Calculated properties

At the HSE06-D3(BJ)//r2SCAN+rVV10 with a ωB97M-V cluster correction level, the etch step (*Ge)2(*GeH)Si(OH) + HBr(g) → (*Ge)(*GeH)SiBr(OH) + *GeH (HBr breaking the Si-Ge back bond) on Si0.5Ge0.5(100), with OH on each dimer's Si and H on its Ge, on alternate sides of the row (at the Si that starts bonded to O at 1.66, Ge at 2.39, Ge at 2.39 and Ge at 2.46 Å, whose 2.39 Å bond breaks, 1.22 nm² cell) (remark: not checked against measurements; one random arrangement of the alloy) shows an adsorption energy before reaction (negative if bound) of -0.48 eV and a reaction energy (from the separated reactants to the product) of -0.24 eV. At the HSE06 ΔSCF on r2SCAN+rVV10 geometries level, a surface O atom (bonded to H and Hf, and to Si of the adsorbate; accepting an H bond from O, donating an H bond to Cl; 0.1 Å above the adsorbate-free surface's top heavy atom) beside reacted Si2Cl6 (split into Cl4Si2 (on O) and 2 × Cl (on Hf)) on hydroxylated m-HfO2(-111) termination (per nm²: 2.3 terminal OH, 2.3 μ-OH, 2.3 H2O) (coverage 0.76 per nm²) (remark: its lab check passed, but had no case like this; other products may be lower) shows a core-level O 1s binding energy (from the vacuum level of the adsorbate-free surface, calibrated to one measured line) of 537.30 eV and a core-level O 1s binding-energy shift (relative to the substrate's own line) of 2.57 eV. At the HSE level, a P-for-O substitution (P_{O}) in rutile germania (#136) (with the pure elements as reservoirs) (remark: not checked against measurements) shows a formation energy with Fermi level in mid gap of 5.28 eV, a most stable charge with Fermi level in mid gap of 5 e, a formation energy with Fermi level at valence band top (charge +5) of -4.16 eV, a formation energy with Fermi level at valence band top (charge +3) of -0.14 eV, a formation energy with Fermi level at valence band top (charge +1) of 5.12 eV and a formation energy with Fermi level at valence band top (charge 0) of 7.76 eV. At the r2SCAN with semicore states level, an O atom (bonded to 4 In at 2.10 to 2.33 Å) (the lower in coupling of 2 such) in amorphous form of In2O3 (defect-free, quenched sample 5) (remark: such values missed their lab check; a learned potential made the glass) shows a quadrupole coupling C_Q of ¹⁷O of -3.37 MHz.